{"compound": "α-AlF3(01-12), five-coordinated site", "system": "reaction Al(en)* + 3 F* → Al vacancy + AlF3(en)(g) (en = ethylenediamine) at a top Al atom (originally bonded to 5 F), 1.92 nm² cell", "method": "HSE06-D3(BJ)//r2SCAN+rVV10", "remark": "not checked against measurements", "desorption energy of the etch product [eV]": 6.33}
{"compound": "fluorinated α-phase Al2O3(0001) with 10.2 F per square nanometre", "system": "reaction Al(py)* + 3 F* → Al vacancy + AlF3(py)(g) (py = pyridine) at a top Al atom (originally bonded to 3 F and 3 O), in a rebuilt form of the surface, 1.37 nm² cell", "method": "ωB97M-V//r2SCAN+rVV10", "remark": "not checked against measurements; a state may be metastable; the starting site has a lower form; the surface has many rebuilt forms, and lower ones may exist", "desorption energy of the etch product [eV]": 5.12}
{"compound": "chlorinated monoclinic HfO2(-111), with 9.2 Cl per nm²", "system": "reaction Hf(hfac)* + 3 Cl* → Hf vacancy + HfCl3(hfac)(g) at a top Hf atom (originally bonded to 4 O and 3 Cl), 1.31 nm² cell", "method": "rev-vdW-DF2//r2SCAN+rVV10", "remark": "not checked against measurements; includes the strain of a crowded layer; may include a rearrangement of the surface", "desorption energy of the etch product [eV]": 1.65}